Simulation summary

| crystal | space group | case | theory | magnetization M [μB per atom] |
|---|---|---|---|---|
| trigonal MnZnOS | No. 156 | uniaxial strain ∥ [0001]: -1.5% | PBE+U | 1.2 |
| tetragonal Mn2ReCSn | No. 123 | +1% (001) biaxial strain | DFT (PBE) | 0.5 |